DFT results

Calculations on Bi₂GeS₄ [R3̄m, #166] with r²SCAN+rVV10 yield a B/G of 1.60, a speed of sound (longitudinal) of 3.48 km s⁻¹, a shear wave velocity of 2.03 km s⁻¹, a vm of 2.25 km s⁻¹, a T_Debye of 232 K and a minimum lattice thermal conductivity of 0.50 W m⁻¹ K⁻¹.